First-principles data

[rev-vdW-DF2] parallel bilayer BN on the sliding pathway with initial state Ab Bc and final state Ab Ca, compressive normal stress of 1 GPa across the layers, letters run bottom to top, capital letters denote anions (remark: not checked against measurements; sensitive to the choice of valence shells): shear domain-wall energy per unit length in the FK model = 0.803 eV/nm, line energy of a tensile domain wall in the Frenkel-Kontorova model = 1.286 eV/nm, tensile domain wall thickness in the FK model = 9.73 nm